Calculated properties

We ran r²SCAN on TmMg5In3 [Amm2] and found that its heat of formation is -0.2 eV atom⁻¹.
When BaLaNbVO6 [Pc] is calculated with r²SCAN, the computed bandgap energy is 0.9 eV.